When Sn substituting for As (next to 4 In) in In5AlP4As2 (P3m1) (1 in 8) is calculated with HSE06+D3(BJ), the calculated largest Eg near the Fermi energy is 0.246 eV and the calculated ε(lowest unoccupied) − ε(highest occupied) is 0.000 eV.
When the (10-10) face of C3 Nb1 Ta2 (P-3m1, trigonal) (8.2 Å thick film) is calculated with rev-vdW-DF2, the calculated band gap Eg is 0.00 eV.
We ran DFT (PBE) on the (110) face of 3C-GaP (15.6 Å thick film) and found that its ⟨dNN⟩ is 2.368 Å, its slab thickness d between the centres of the outermost atoms is 14.05 Å and its closest atom–atom distance is 2.343 Å.
When the (11-20) face of wurtzite GaSb (10.8 Å thick film) is calculated with DFT (PBEsol), the surface energy γ is 0.49 J m⁻².
We ran DFT (PBEsol) on the (001) face of wolframite NiWO4 (7.4 Å thick film) and found that its surface energy γ is 1.40 J m⁻².
We ran DFT (PBE) on Ge1 Pb3 Se3 Te1 (Cm, monoclinic) and found that its unit-cell edge length a is 8.954 Å, its b is 8.899 Å, its unit-cell edge length c is 6.211 Å and its lattice parameter β (conventional cell) is 90.06 deg.
We ran PBE+D3(BJ) on neutral O_i in B1 C7 Cs1 (Amm2, orthorhombic) (cell size N_atoms = 36) (remark: doubtful: the moment doesn't fit the electron count, so bands are partly filled on this k-mesh) and found that its calculated largest Eg near the Fermi energy is 0.382 eV and its calculated ε(lowest unoccupied) − ε(highest occupied) is 0.000 eV.
We ran PBE+D3 on Pb substituting for Al in Al2SbAs (P-4m2) (1 in 16) and found that its calculated largest Eg near the Fermi energy is 0.236 eV and its calculated ε(lowest unoccupied) − ε(highest occupied) is 0.000 eV.
We ran DFT (PBE) on Ta3Ge2Si4 (C2) and found that its calculated band gap Eg is 0.00 eV.
When Zr2Au (I4/mmm) is calculated with DFT (PBE), the unit-cell edge length a is 3.313 Å and the unit-cell edge length c is 11.66 Å. Experimentally, it has a = 3.28, c = 11.6 Å (C11b).
We ran RPBE on the (11-20) face of Co1 Cu1 (P-6m2, hexagonal) (7.4 Å thick film) (remark: doubtful: it includes the strain energy of another functional's geometry) and found that its surface energy γ is 2.18 J m⁻².
When hcp Cu is calculated with LAK, the density of states within about 0.4 eV of the Fermi energy is 0.290 states/eV per atom.